Task: estimate the r2SCAN result for the Σ3 (112)[1-10] symmetric tilt CSL boundary in CsCl-type IrAl with Al substituted by Ni (substituting for Al 1.3 Å from the boundary plane, one solute atom per 0.88 nm²) (remark: not checked against measurements).
Answer: segregation energy E_seg (zero: solute substituting in bulk IrAl, negative: bound) -0.37 eV